Computed values

Q: What does DFT-PBEsol give for CsCl-type CsBr?
A: The average volume per atom is 38.3 Å³ per atom.

Q: What does DFT-PBEsol give for GaAs ((001)-plane biaxial strain: +1.5%)?
A: The calculated lowest direct bandgap is 0.200 eV.
Experiment gives unstrained GaAs (zincblende, F-43m) a band gap of 1.43 eV.

Q: What does DFT-PBEsol give for GaAlPSb (P3m1, #156) (strained +2.25% in shear between [1-100] and [0001])?
A: The lowest zone-centre optic mode frequency (negative when imaginary) is 47.92 cm-1.

Q: What does DFT-PBEsol give for NbCr4MoC6 (P-6m2, #187) (lattice parameters set to NbW4MoC6 values)?
A: The DOS within ~0.4 eV of EF is 0.518 states/eV per atom.